Simulation summary

C12H9BrN2 [#2] | r2SCAN+rVV10 | bromine 4p occupation number per atom 5.7 | Br 4p-band center vs. VBM (occupied states) -0.18 eV